Computed values

Q: What does binary-encounter-Bethe (BEB) theory on Hartree-Fock orbitals with an ωB97M-V threshold give for gaseous SnCl3(OtBu) (name: (tert-butoxo)trichlorotin) (remark: not checked against measurements)?
A: The electron-impact total ionization cross section (TICS) at 100 eV is 22.5 Å², the electron-impact total ionization cross section (TICS) at 200 eV is 17.9 Å², the electron-impact total ionization cross section (TICS) at 500 eV is 10.4 Å² and the electron-impact total ionization cross section (TICS) at 1000 eV is 6.31 Å².

Task: estimate the binary-encounter-Bethe (BEB) theory on Hartree-Fock orbitals with an ωB97M-V threshold result for gaseous P2 (name: diphosphorus) (remark: not checked against measurements).
Answer: electron-impact total ionization cross section (TICS) at 100 eV 6.64 Å², electron-impact total ionization cross section (TICS) at 200 eV 4.78 Å², electron-impact total ionization cross section (TICS) at 500 eV 2.60 Å² and electron-impact total ionization cross section (TICS) at 1000 eV 1.53 Å²

Q: What does binary-encounter-Bethe (BEB) theory on Hartree-Fock orbitals with an ωB97M-V threshold give for gaseous Hhfac (name: hexafluoroacetylacetone (enol)) (remark: not checked against measurements)?
A: The electron-impact total ionization cross section (TICS) at 100 eV is 14.9 Å², the electron-impact total ionization cross section (TICS) at 200 eV is 13.8 Å², the electron-impact total ionization cross section (TICS) at 500 eV is 9.10 Å² and the electron-impact total ionization cross section (TICS) at 1000 eV is 5.80 Å².

Task: estimate the binary-encounter-Bethe (BEB) theory on Hartree-Fock orbitals with an ωB97M-V threshold result for gaseous AlF2I (name: difluoroiodoaluminium) (remark: not checked against measurements).
Answer: electron-impact total ionization cross section (TICS) at 100 eV 8.34 Å², electron-impact total ionization cross section (TICS) at 200 eV 6.71 Å², electron-impact total ionization cross section (TICS) at 500 eV 4.03 Å² and electron-impact total ionization cross section (TICS) at 1000 eV 2.47 Å²

Task: estimate the binary-encounter-Bethe (BEB) theory on Hartree-Fock orbitals with an ωB97M-V threshold result for gaseous AuCl3 (name: gold trichloride) (remark: not checked against measurements; Hartree-Fock's electronic state may differ from DFT's).
Answer: electron-impact total ionization cross section (TICS) at 100 eV 13.4 Å², electron-impact total ionization cross section (TICS) at 200 eV 10.7 Å², electron-impact total ionization cross section (TICS) at 500 eV 6.34 Å² and electron-impact total ionization cross section (TICS) at 1000 eV 3.86 Å²

Q: What does binary-encounter-Bethe (BEB) theory on Hartree-Fock orbitals with an ωB97M-V threshold give for gaseous InClBr2 (name: dibromochloroindium) (remark: not checked against measurements)?
A: The electron-impact total ionization cross section (TICS) at 100 eV is 13.3 Å², the electron-impact total ionization cross section (TICS) at 200 eV is 10.4 Å², the electron-impact total ionization cross section (TICS) at 500 eV is 6.10 Å² and the electron-impact total ionization cross section (TICS) at 1000 eV is 3.71 Å².

Q: What does binary-encounter-Bethe (BEB) theory on Hartree-Fock orbitals with an ωB97M-V threshold give for gaseous SnMeCl3 (name: trichloro(methyl)tin) (remark: not checked against measurements)?
A: The electron-impact total ionization cross section (TICS) at 100 eV is 14.4 Å², the electron-impact total ionization cross section (TICS) at 200 eV is 11.1 Å², the electron-impact total ionization cross section (TICS) at 500 eV is 6.34 Å² and the electron-impact total ionization cross section (TICS) at 1000 eV is 3.80 Å².

Q: What does binary-encounter-Bethe (BEB) theory on Hartree-Fock orbitals with an ωB97M-V threshold give for gaseous Nb(O)H3 (name: trihydridooxoniobium) (remark: not checked against measurements; Hartree-Fock's electronic state may differ from DFT's)?
A: The electron-impact total ionization cross section (TICS) at 100 eV is 6.83 Å², the electron-impact total ionization cross section (TICS) at 200 eV is 5.51 Å², the electron-impact total ionization cross section (TICS) at 500 eV is 3.30 Å² and the electron-impact total ionization cross section (TICS) at 1000 eV is 2.02 Å².

Q: What does binary-encounter-Bethe (BEB) theory on Hartree-Fock orbitals with an ωB97M-V threshold give for gaseous AcOEt (name: ethyl acetate) (remark: not checked against measurements)?
A: The electron-impact total ionization cross section (TICS) at 100 eV is 12.0 Å², the electron-impact total ionization cross section (TICS) at 200 eV is 9.99 Å², the electron-impact total ionization cross section (TICS) at 500 eV is 6.07 Å² and the electron-impact total ionization cross section (TICS) at 1000 eV is 3.73 Å².

Task: estimate the binary-encounter-Bethe (BEB) theory on Hartree-Fock orbitals with an ωB97M-V threshold result for gaseous PtF2 (name: platinum difluoride) (remark: not checked against measurements; Hartree-Fock's electronic state may differ from DFT's).
Answer: electron-impact total ionization cross section (TICS) at 100 eV 6.41 Å², electron-impact total ionization cross section (TICS) at 200 eV 5.80 Å², electron-impact total ionization cross section (TICS) at 500 eV 3.80 Å² and electron-impact total ionization cross section (TICS) at 1000 eV 2.41 Å²

Q: What does binary-encounter-Bethe (BEB) theory on Hartree-Fock orbitals with an ωB97M-V threshold give for gaseous IrF3(NH2) (name: amidotrifluoroiridium) (remark: not checked against measurements; its ionization threshold is unsure; Hartree-Fock's electronic state may differ from DFT's)?
A: The electron-impact total ionization cross section (TICS) at 100 eV is 9.36 Å², the electron-impact total ionization cross section (TICS) at 200 eV is 8.46 Å², the electron-impact total ionization cross section (TICS) at 500 eV is 5.53 Å² and the electron-impact total ionization cross section (TICS) at 1000 eV is 3.50 Å².

Q: What does binary-encounter-Bethe (BEB) theory on Hartree-Fock orbitals with an ωB97M-V threshold give for gaseous SnCl4(NH3) (name: amminetetrachlorotin) (remark: not checked against measurements)?
A: The electron-impact total ionization cross section (TICS) at 100 eV is 17.6 Å², the electron-impact total ionization cross section (TICS) at 200 eV is 13.6 Å², the electron-impact total ionization cross section (TICS) at 500 eV is 7.81 Å² and the electron-impact total ionization cross section (TICS) at 1000 eV is 4.69 Å².

Q: What does binary-encounter-Bethe (BEB) theory on Hartree-Fock orbitals with an ωB97M-V threshold give for gaseous TiCl3(OtBu) (name: (tert-butoxo)trichlorotitanium) (remark: not checked against measurements; Hartree-Fock's electronic state may differ from DFT's)?
A: The electron-impact total ionization cross section (TICS) at 100 eV is 22.8 Å², the electron-impact total ionization cross section (TICS) at 200 eV is 18.3 Å², the electron-impact total ionization cross section (TICS) at 500 eV is 10.8 Å² and the electron-impact total ionization cross section (TICS) at 1000 eV is 6.54 Å².

Q: What does binary-encounter-Bethe (BEB) theory on Hartree-Fock orbitals with an ωB97M-V threshold give for gaseous Ge2H6 (name: digermane) (remark: not checked against measurements)?
A: The electron-impact total ionization cross section (TICS) at 100 eV is 8.46 Å², the electron-impact total ionization cross section (TICS) at 200 eV is 6.16 Å², the electron-impact total ionization cross section (TICS) at 500 eV is 3.38 Å² and the electron-impact total ionization cross section (TICS) at 1000 eV is 1.99 Å².

Q: What does binary-encounter-Bethe (BEB) theory on Hartree-Fock orbitals with an ωB97M-V threshold give for gaseous Sb(CF3)Cl2 (name: dichloro(trifluoromethyl)antimony) (remark: not checked against measurements)?
A: The electron-impact total ionization cross section (TICS) at 100 eV is 13.2 Å², the electron-impact total ionization cross section (TICS) at 200 eV is 10.9 Å², the electron-impact total ionization cross section (TICS) at 500 eV is 6.69 Å² and the electron-impact total ionization cross section (TICS) at 1000 eV is 4.13 Å².

Q: What does binary-encounter-Bethe (BEB) theory on Hartree-Fock orbitals with an ωB97M-V threshold give for gaseous NbCl5(OH2) (name: aquapentachloroniobium) (remark: not checked against measurements; Hartree-Fock's electronic state may differ from DFT's)?
A: The electron-impact total ionization cross section (TICS) at 100 eV is 20.1 Å², the electron-impact total ionization cross section (TICS) at 200 eV is 15.9 Å², the electron-impact total ionization cross section (TICS) at 500 eV is 9.30 Å² and the electron-impact total ionization cross section (TICS) at 1000 eV is 5.62 Å².

Task: estimate the binary-encounter-Bethe (BEB) theory on Hartree-Fock orbitals with an ωB97M-V threshold result for gaseous TeO2Br2 (name: dibromodioxotellurium) (remark: not checked against measurements).
Answer: electron-impact total ionization cross section (TICS) at 100 eV 12.5 Å², electron-impact total ionization cross section (TICS) at 200 eV 9.98 Å², electron-impact total ionization cross section (TICS) at 500 eV 5.89 Å² and electron-impact total ionization cross section (TICS) at 1000 eV 3.57 Å²

Task: estimate the binary-encounter-Bethe (BEB) theory on Hartree-Fock orbitals with an ωB97M-V threshold result for gaseous ScCl2(OiPr) (name: dichloro(isopropoxo)scandium) (remark: not checked against measurements; Hartree-Fock's electronic state may differ from DFT's).
Answer: electron-impact total ionization cross section (TICS) at 100 eV 17.9 Å², electron-impact total ionization cross section (TICS) at 200 eV 14.3 Å², electron-impact total ionization cross section (TICS) at 500 eV 8.45 Å² and electron-impact total ionization cross section (TICS) at 1000 eV 5.14 Å²

Task: estimate the binary-encounter-Bethe (BEB) theory on Hartree-Fock orbitals with an ωB97M-V threshold result for gaseous SeO2Br (name: bromodioxoselenium) (remark: not checked against measurements; its ionization threshold is unsure).
Answer: electron-impact total ionization cross section (TICS) at 100 eV 8.73 Å², electron-impact total ionization cross section (TICS) at 200 eV 7.14 Å², electron-impact total ionization cross section (TICS) at 500 eV 4.28 Å² and electron-impact total ionization cross section (TICS) at 1000 eV 2.62 Å²

Task: estimate the binary-encounter-Bethe (BEB) theory on Hartree-Fock orbitals with an ωB97M-V threshold result for gaseous FeCl2 (name: iron dichloride) (remark: not checked against measurements; Hartree-Fock's electronic state may differ from DFT's).
Answer: electron-impact total ionization cross section (TICS) at 100 eV 9.12 Å², electron-impact total ionization cross section (TICS) at 200 eV 7.32 Å², electron-impact total ionization cross section (TICS) at 500 eV 4.41 Å² and electron-impact total ionization cross section (TICS) at 1000 eV 2.72 Å²

Q: What does binary-encounter-Bethe (BEB) theory on Hartree-Fock orbitals with an ωB97M-V threshold give for gaseous BH3(NMe3) (name: trihydrido(trimethylamine)boron) (remark: not checked against measurements)?
A: The electron-impact total ionization cross section (TICS) at 100 eV is 13.1 Å², the electron-impact total ionization cross section (TICS) at 200 eV is 10.3 Å², the electron-impact total ionization cross section (TICS) at 500 eV is 6.02 Å² and the electron-impact total ionization cross section (TICS) at 1000 eV is 3.64 Å².

Task: estimate the binary-encounter-Bethe (BEB) theory on Hartree-Fock orbitals with an ωB97M-V threshold result for gaseous SiMe3Cl (name: chlorotrimethylsilane) (remark: not checked against measurements).
Answer: electron-impact total ionization cross section (TICS) at 100 eV 14.4 Å², electron-impact total ionization cross section (TICS) at 200 eV 11.2 Å², electron-impact total ionization cross section (TICS) at 500 eV 6.43 Å² and electron-impact total ionization cross section (TICS) at 1000 eV 3.86 Å²

Task: estimate the binary-encounter-Bethe (BEB) theory on Hartree-Fock orbitals with an ωB97M-V threshold result for gaseous ReF5 (name: rhenium pentafluoride) (remark: not checked against measurements; Hartree-Fock's electronic state may differ from DFT's).
Answer: electron-impact total ionization cross section (TICS) at 100 eV 8.19 Å², electron-impact total ionization cross section (TICS) at 200 eV 7.79 Å², electron-impact total ionization cross section (TICS) at 500 eV 5.29 Å² and electron-impact total ionization cross section (TICS) at 1000 eV 3.41 Å²

Q: What does binary-encounter-Bethe (BEB) theory on Hartree-Fock orbitals with an ωB97M-V threshold give for gaseous MnOCl (name: chlorooxomanganese) (remark: not checked against measurements; its ionization threshold is unsure; Hartree-Fock's electronic state may differ from DFT's; spin-contaminated)?
A: The electron-impact total ionization cross section (TICS) at 100 eV is 7.33 Å², the electron-impact total ionization cross section (TICS) at 200 eV is 6.15 Å², the electron-impact total ionization cross section (TICS) at 500 eV is 3.84 Å² and the electron-impact total ionization cross section (TICS) at 1000 eV is 2.40 Å².